Calculations on the recoil ejection of Si(OH)2 from the surface of Si0.5Ge0.5(100)-(2×1), with one H on each dimer atom, then modified (added O: 13.1 per nm²) (kick along the outward normal to the group Si(OH)2 as a whole, which has 2 Si-O bonds to the surface and whose Si lies 1.80 Å below the highest atom, 1.22 nm² cell at 0 K) with DFT-r2SCAN (remark: Bader's method divides the host's own bonds unreliably) yield a Bader charge of the kicked Si (before the kick) of 3.22 e.